* polar orthorhombic (Pca21) HfO2 with Sr on 6.25% of the cation sites and Ta on 12.5% of the cation sites, stress-free, one quasi-random Hf26Ta4Sr2O64 cell, uniform polarization reversal with oxygen crossing the cation planes, through Pbcm: r2SCAN+rVV10 (remark: not checked against measurements) switching barrier 149.8 meV per formula unit, energy of the reversed state relative to the start, with the dopants left in place -0.3 meV per formula unit, spontaneous polarization (half the charge switched along c) 72.7 μC/cm²
* a single In adatom at a B step (with a triangular microfacet) of Ir(111): RPBE energy at the step's foot relative to the terrace -0.581 eV
* α-cristobalite SiO2(101) with 4.9 single silanols per nm², band of the bend of OH bonded to Si (mixed with the Si-O stretch of OH bonded to Si; motion of the slab's own bonds; the higher in wavenumber of 2 such; one mode per cell) at the reacting site after the step O-H* + MoOCl4 → O-MoOCl3* + HCl, 1.6 nm² cell: rev-vdW-DF2 (remark: not checked against measurements; the product may have lower forms) infrared intensity (per cell, field normal to the surface) 100 km/mol
* a shorted capacitor of monoclinic (P21/c) HfO2 (001) between Ru(0001) electrodes, 8 cation planes thick, clamped to the polar phase's lattice, twofold axis a along the polar phase's long axis, hcp Ru strained to fit the film, abrupt single-domain model: RPBE on r2SCAN+rVV10 geometries (remark: not checked against measurements; the electrode is strained by up to 6.4%) out-of-plane electric field in the film (magnitude) 0.0 MV/cm
* solid Zn(C8H14NO)2 (C8H14NO has SMILES CCCN=C(C)C=C(C)[O-]), molecular solid, SG C2, 2 f.u./primitive cell: PBE0-D4//rev-vdW-DF2 (remark: the same calculation in rev-vdW-DF2 missed its lab check on differences between like compounds) sublimation enthalpy at 298 K 123.2 kJ/mol
* low-density a-InGaZnO4 model with ρ = 5.24 g·cm⁻³, O atom (neighbours Ga at 1.82 Å (which has 4 O), Zn at 1.88 Å (4 O), In at 2.16 Å (5 O)), sample 7, generated by quenching, no defect introduced, smeared by 1 eV, energy axis anchored to the peak position measured for ZnO: r2SCAN with a full core hole (remark: such values missed their lab check; a learned potential made the glass) onset of the O K-edge absorption (where the cross-section reaches 0.25 Mb) 531.90 eV, centroid of the O K-edge absorption (over 528 to 548 eV) 538.77 eV, peak energy of the O K-edge absorption (1st of 2 peaks) 534.0 eV, peak energy of the O K-edge absorption (2nd of 2 peaks) 539.8 eV
* alpha-Al2O3, interstitial hydrogen atom adjacent to gallium at the aluminum position, total magnetic moment 0 μB for q = +1 and 1 μB for q = 0, metastable configuration at q = 0: HSE06 (remark: one charge is never the lowest (negative U); such values missed their lab check) relaxation energy (charge +1, from the geometry of charge 0) 1.91 eV, Huang Rhys factor (charge +1, from the geometry of charge 0) 31, effective phonon energy (charge +1, along the +1/0 configuration coordinate) 55 meV, effective phonon energy (charge 0, along the +1/0 configuration coordinate) 50 meV, emission width at 0 K (hole capture at charge 0) 0.75 eV
* TiN [Fm-3m], interstitial C, another low site, C takes a site of N and pushes that atom out, C next to 1 N, host N displaced off the lattice sites, 0.44 Å from the nearest ideal N site: r2SCAN (remark: not checked against measurements) relative energy (above r2SCAN's most stable site, which has C next to 1 N, host N displaced off the lattice sites; without zero-point energy) 0.15 eV